Simulation summary

r2SCAN on HSE06 geometries run on wurtzite GaN [P63mc], interstitial Fe, charge +3, spin 5/2, about C3v symmetry, nucleus: Ga with 4 N at 1.93 to 2.05 Å, 3.99 Å from the atom with the most spin, mean of 3 alike (remark: the isotropic part lacks core polarization; in a test radical the isotropic part was over 25% off the all-electron value) finished: isotropic hyperfine parameter a(⁶⁹Ga) = 12.8 MHz, axial hyperfine coupling constant b of ⁶⁹Ga (with A∥ = a + 2b) = 2.09 MHz
RPBE//r2SCAN+rVV10 run on clean Si(001)-(2×1) with its surface layer replaced by Ge, reaction SiH2Cl2(g) → SiH2Cl* + Cl* (dissociative adsorption; the two halves go to facing atoms of two dimer rows) at whichever two nearby dimer atoms give the lowest path (bare Ge and bare Ge), 2.36 nm² cell (remark: not checked against measurements) finished: adsorption energy before reaction, E(adsorbed) − E(separated) = 0.16 eV, reaction energy relative to the separated reactants = -0.28 eV, best-site reaction energy, separated reactants to product (best of the sites found) = -0.71 eV
PBE0-D3(BJ)//ωB97X-D3(BJ) run on gas-phase dissociative ionization e⁻ + SiH3CH2SiH2Me → SiH3CH2SiH2 + CH3⁺ + 2 e⁻, parent molecule: 1,3-disilabutane (remark: not checked against measurements) finished: thermochemical reaction threshold ΔE(0 K) = 13.64 eV
r2SCAN+rVV10 run on CH4 adsorbate on non-crystalline HfO2 with an areal density of 6.7 OH groups per nm², coverage 0.84 per nm², intact (remark: one small patch, and a learned potential made the glass) finished: Q_Bader(adsorbate), net = -0.01 e, change in vacuum level on adsorption = 0.00 eV
r2SCAN meta-GGA run on diamond cubic Si [Fd-3m], Te substitutional complexed with an interstitial C atom (Te_Si–C_i), charge +2, C1 symmetry, local vibrational mode: the highest of 5, mainly a stretch of Si-C finished: harmonic wavenumber = 867 cm^-1, harmonic wavenumber for a supercell of 64 lattice sites with single-k-point sampling = 878 cm^-1, ω_harm (¹²C → ¹³C at the defect's C) = 841 cm^-1, ω_harm (²⁸Si → ³⁰Si at one Si 1.80 Å from defect C) = 861 cm^-1
DD-PBE0 on HSE06 geometries run on HfZrO4 [Pc], vacant Hf site (Va_Hf), polar orthorhombic phase, Hf and Zr in alternate (001) planes, charge -1, spin 1/2, about C1 symmetry (remark: the state is in doubt) finished: combined contribution of all hafnium atoms to the net spin magnetisation = 0.01 electrons, combined contribution of all oxygen atoms to the net spin magnetisation = 0.99 electrons, combined contribution of all zirconium atoms to the net spin magnetisation = 0.00 electrons
HSE06 ΔSCF on r2SCAN geometries run on amorphous phase of In-Ga-Zn-O with 2:1:2 cation stoichiometry, O atom (neighbours In at 2.08 Å (which has 4 O), In at 2.10 Å (6 O), In at 2.12 Å (6 O); 3.67 Å from the defect) at interstitial H (charge -1; as H on metal; nearest metals In at 1.8 Å, Zn at 1.8 Å, In at 3.0 Å, Zn at 3.1 Å and Zn at 3.2 Å) (remark: not checked against measurements; a learned potential made the glass; usually not the lowest form at this charge; without the cell's charged background, about 0.2 eV higher per unit of positive charge) finished: O 1s chemical shift in binding energy, referenced to the average of all O sites in the defect-free film = -0.57 eV
rev-vdW-DF2 run on C2 on Co/Si-terminated CoSi(100) (remark: this method missed its lab check) finished: formation energy relative to CH4(g) and H2(g) = 3.94 eV
ωB97X-D3(BJ) run on gaseous SiF(OMe)3, name: fluorotrimethoxysilane finished: ZPE correction = 3.610 eV
PBEsol on r2SCAN+rVV10 geometries run on Sn-doped CaTiO3 perovskite (1 Sn replacing Ti per 8 f.u.), stress-free, space group P1, pseudocubic axes a ≤ b ≤ c (remark: not checked against measurements) finished: average Born effective charge of Ca along the a axis = 2.41 e, bb component of the Born effective charge tensor averaged over Ca sites = 2.46 e, mean cc component of the Born effective charge tensor of Ca = 2.45 e, average Born effective charge of Ti along the a axis = 6.72 e, bb component of the Born effective charge tensor averaged over Ti sites = 6.68 e, mean cc component of the Born effective charge tensor of Ti = 6.60 e
CCSD(T)//ωB97X-D3(BJ) run on gaseous AlMe2(SMe), name: (methanethiolato)dimethylaluminium (remark: not checked against measurements) finished: vertical ionization energy = 9.11 eV, adiabatic IE = 8.67 eV, adiabatic electron affinity Eea = 0.19 eV, anion VDE = 1.04 eV
scalar-relativistic r2SCAN run on single gas-phase pair of neutral As and W atoms, lowest electronic state found, positive if the W end is positive finished: permanent dipole moment (PDM) at R = 0.35 Å = 2.08 D, permanent dipole moment (PDM) at R = 0.4 Å = 3.89 D, permanent dipole moment (PDM) at R = 0.45 Å = -2.01 D, permanent dipole moment (PDM) at R = 0.5 Å = -1.84 D, permanent dipole moment (PDM) at R = 0.6 Å = 0.32 D, permanent dipole moment (PDM) at R = 0.7 Å = -0.16 D
HSE06 on r2SCAN+rVV10 geometries run on rs-MgO (16-f.u. supercell, 12 Mg replaced with Be), lowest arrangement found, stress-free, space group I4132 (remark: not checked against measurements; the rock-salt cell is probably only metastable; the structure is a saddle, not a minimum) finished: computed E_gap = 8.59 eV
B2GP-PLYP-D3(BJ)//ωB97X-D3(BJ) run on dissociative electron attachment to gas-phase AcOH producing CH3CO⁻ and OH, parent molecule: acetic acid (remark: not checked against measurements) finished: thermochemical reaction threshold ΔE(0 K) = 4.27 eV
DD-PBE0 on HSE06 geometries run on 4H-SiC [P63mc], interstitial C next to interstitial O, 4H polytype, charge -1, spin 1/2, about Cs symmetry, nucleus: Si with 4 C at 1.82 to 1.93 Å and 1 O at 1.93 Å, 1.82 Å from the atom with the most spin (remark: the isotropic part lacks core polarization) finished: ²⁹Si isotropic hyperfine coupling constant = 29.2 MHz, ²⁹Si anisotropic HFCC A_aniso (A∥ = A_iso + 2A_aniso) = 0.57 MHz
r2SCAN meta-GGA run on glassy Ga2O3, Ga atom (bonded to 4 O; 3.51 Å from the defect) at an O vacancy (charge +2; the missing O was bonded to 4 Ga; nearest metals Ga at 1.9 Å, Ga at 2.1 Å, Ga at 2.4 Å, Ga at 2.6 Å and Ga at 3.1 Å) (remark: such values missed their lab check; a learned potential made the glass) finished: ⁷¹Ga NMR quadrupolar coupling parameter C_Q = -15.9 MHz, quadrupolar asymmetry = 0.83
r2SCAN meta-GGA run on interstitial N at the coincidence interface of Al-terminated θ-CuAl2(001) with Ti(0001), one solute atom per 1.08 nm², matched at 3:15 surface cells, rotated by 15°, Ti strained by 0.1% and -3.6% (remark: not checked against measurements; an idealized interface, with no sites tried inside the Ti; the partner has distorted; the host has moments that may be an artifact; the interface was relaxed in a higher electronic state; may not be fully relaxed; the conductor would break within itself first) finished: free-surface segregation energy from an interstitial site in bulk CuAl2 (negative if bound), solute on the CuAl2 fracture surface = -0.13 eV
r2SCAN meta-GGA run on glassy InGaZnO4, Zn atom (bonded to 4 O; 2.69 Å from the defect) at interstitial H (charge +1; as a hydroxyl; nearest metals Ga at 2.3 Å, In at 2.6 Å, Ga at 2.6 Å, Zn at 2.7 Å and Ga at 2.9 Å) (remark: such values missed their lab check; a learned potential made the glass; the sign means little, as η is near 1) finished: ⁶⁷Zn quadrupolar coupling constant C_Q = 21.0 MHz, quadrupolar asymmetry = 0.96
transition-state theory on optB88-vdW//r2SCAN+rVV10 run on bare Mo(110), reaction C4H9S* → C4H8 + SH* at a full inhibitor layer of butanethiol (bound by BuSH → C4H9S* + ½ H2; 5.9 per nm²), 1.54 nm² cell (remark: r2SCAN+rVV10 missed its lab check on layers' densities and losses; with estimated vibrations) finished: log10 of the rate coefficient for desorption of the gaseous product in s⁻¹ at 250 °C = 12.4
r2SCAN+rVV10//rev-vdW-DF2 run on CHNH2* → NH2* + CH* on Si-terminated RhSi(011) (MnP type, lattice parameters b < a < c) (remark: not checked against measurements) finished: ΔrE for separately adsorbed species = -0.20 eV
RPBE//rev-vdW-DF2 run on Cp adsorbed on Al/Ir-terminated IrAl(110) (remark: the same calculation in rev-vdW-DF2 missed its lab check) finished: formation energy relative to CH4(g) and H2(g) = 6.36 eV
DFT-LDA run on a parallel bilayer of PtS2 on HfS2 sliding from AbC AbC to AbC BcA stacking, sites lettered from the bottom, anions in capitals, strained to a common lattice (remark: not checked against measurements) finished: peak interlayer shear stress (out of AbC AbC stacking) = 898 MPa
LC-ωPBE-D3(BJ)/SMD//B3LYP-D4 with no outer waters and a literature proton hydration energy run on ionic dissociation of C2H3N3 in liquid H2O yielding C2H2N3⁻ + H⁺, ligand, in any protonation state: 1,2,4-triazole (remark: the same calculation in ωB97M-V/SMD missed its lab check; the method's mean absolute error on like measurements is 3.8 log units) finished: pK_a at 25 °C = 17.0
r2SCAN meta-GGA run on Al [Fm-3m], free-standing 1.51 nm diameter [100] nanowire, 45 atoms per repeat, 300 K, current along the wire (remark: not checked against measurements) finished: ballistic conductance Gb with EF shifted by -0.2 eV = 27.4 G₀, ballistic conductance Gb with EF shifted by -0.1 eV = 27.7 G₀, ballistic conductance Gb with EF shifted by +0.1 eV = 28.7 G₀, ballistic conductance Gb with EF shifted by +0.2 eV = 29.6 G₀
PBEsol on r2SCAN geometries run on TiC [Fm-3m], dissolved Ag, rich limits set by the pure elements or spontaneous vacancies, ignoring other compounds (remark: the same calculation in r2SCAN missed its lab check; this route is in doubt) finished: Ti-rich equilibrium activation enthalpy of diffusion via V_Ti, with its most stable site as the zero of energy = 10.01 eV, equilibrium activation energy Q for diffusion via Ti vacancies in the C-rich limit, measured from its lowest-energy site = 8.00 eV
DFT (PBEsol) run on Sc3RhC4 [C2/m], r2SCAN structure, axes c < a < b finished: average Fermi velocity = 3.18 ×10⁵ m/s
r2SCAN meta-GGA run on amorphous phase of In-Ga-Zn-O with 2:2:1 cation stoichiometry, O atom (bonded to 3 In; 3.00 Å from the defect) at interstitial H (charge +1; as a hydroxyl; nearest metals In at 2.6 Å, In at 2.8 Å, In at 2.9 Å, In at 3.0 Å and Ga at 3.1 Å) (remark: not checked against measurements; a learned potential made the glass; without the cell's charged background, about 0.2 eV higher per unit of positive charge; with the core hole its sign may differ) finished: O 1s binding energy shift in the initial-state approximation, relative to the O mean in the pristine film = -0.24 eV, initial-state contribution to the O 1s binding energy shift, referenced to the same atom with no defect present = 0.22 eV
PBEsol + Boltzmann transport with a constant mean free path run on Ba3CrN3 [P63/m], r2SCAN structure (remark: the same calculation in r2SCAN missed its lab check; the structure isn't fully relaxed; so anisotropic that a polycrystal's value can lie far from the mean; numerically unsure, as it hardly conducts in one direction) finished: nH(295 K) from the magnitude of the mean Hall coefficient = 0.0386 ×10²² cm⁻³
r2SCAN+rVV10//rev-vdW-DF2 run on Ti(CH3CH(CH3)O)3 adsorbed on Al-terminated γ-TiAl(110) (remark: the same calculation in rev-vdW-DF2 missed its lab check; the slab's lower magnetic state isn't used) finished: formation energy taking Ti(s), CH4(g), H2O(g) and H2(g) as the reference states = 0.93 eV
transition-state theory on r2SCAN+rVV10 run on clean (0001) surface of ruthenium, (1-ethyl-1,4-cyclohexadiene)(ethylbenzene)ruthenium adsorbed on a full inhibitor layer of acetylacetone (enol) (bound by Hacac → C5H7O2* + ½ H2; 2.5 per nm²), 1.57 nm² cell, gas at 10 Pa (remark: not checked against measurements; with estimated vibrations) finished: base-10 logarithm of the equilibrium fractional coverage of the intact adsorbate at 250 °C, without reactions = -6.1
B2GP-PLYP-D3(BJ)//ωB97X-D3(BJ) run on cleavage of the SiCl2(SH)–Cl bond in gas-phase SiCl3(SH) (remark: not checked against measurements) finished: D_0 = 4.55 eV
RPBE//rev-vdW-DF2 run on dissociation of adsorbed CH3 into CH2* and H* on Si-terminated NbSi2(10-12) (remark: not checked against measurements) finished: ΔrE for separately adsorbed species = 0.25 eV